Simulation summary

Calculations on tetragonal CoNiAl in I4mm (ε_[110] = +3%, uniaxial) with PBE yield a unit-cell parameter a of 2.897 Å, a lattice parameter c of 8.403 Å, a volumetric mass density of 6.809 g/cc, an avg. NN distance rNN of 2.460 Å, a smallest first-neighbour distance of aluminum of 2.458 Å and a distance from aluminum to the furthest atom in its first coordination sphere of 2.494 Å.
With PBEsol, we obtain for L12 Ni3Fe a volumetric mass density of 9.086 g/cc, an avg. NN distance rNN of 2.465 Å, a unit-cell parameter a of 3.487 Å and a minimum distance from Ni to any other atom of 2.465 Å. Experimentally, it has a = 3.555 Å (L1_2).